Calculated properties

r2SCAN run on HfCoNiIn (I-4m2) finished: theoretical band gap = 0.0 eV
HSE06 run on InAl2 (I4/mmm) finished: theoretical band gap = 0.0 eV
LDA run on ordered LaYP0.5Sb0.5Bi (P2/m), biaxially strained by +2.4% in the (100) plane, cell otherwise fixed finished: theoretical band gap = 0.0 eV
DD-RSH-CAM run on chalcopyrite ZnSiAs2, under 6 GPa finished: theoretical band gap = 1.6 eV; vs measured: ZnSiAs2 (chalcopyrite, I-42d) at ambient pressure: band gap 1.7 eV (298 K)
PBEsol run on B2 MnPd, biaxially strained by +2.4% in the (001) plane, cell otherwise fixed (remark: not the ground state) finished: theoretical band gap = 0.0 eV; vs measured: unstrained MnPd (P4/mmm): band gap 0 eV (metallic, no gap)
HSE06 run on L12 PtPd3 (Pm-3m), -1% biaxial strain parallel to (001) finished: theoretical band gap = 0.0 eV
HSE06 run on Ag3TaS3Se (R3m) finished: theoretical band gap = 2.6 eV
HSE06 run on HfSc2Ru3 (P4/mmm) finished: theoretical band gap = 0.0 eV
HSE06 run on Na2GeMoN4 (I-4), +1.6% strain applied along the [001] axis finished: theoretical band gap = 2.8 eV
HSEsol run on ordered Sc0.25In0.25Al0.5N (P-4m2), +1.6% biaxial strain parallel to (001) finished: theoretical band gap = 3.0 eV
mBEEF run on ZnLaPt2Al2 (P-3m1), on the lattice of MgLaPt2Al2 finished: theoretical band gap = 0.0 eV
DD-r²SCANH run on RbGaIn2Cl6 (R3), at the lattice parameters of RbScIn2Cl6 finished: theoretical band gap = 5.1 eV
LDA run on YInGa2N4 (P3m1) finished: theoretical band gap = 0.9 eV
r2SCAN run on HfTiNbN3 (I4mm), under 1.5 GPa finished: theoretical band gap = 0.0 eV
TM run on Sr2AsCl (R-3m) finished: theoretical band gap = 1.2 eV
evGW@r²SCAN run on B4P3N (Imm2), +2% biaxial strain parallel to (010) finished: theoretical band gap = 1.2 eV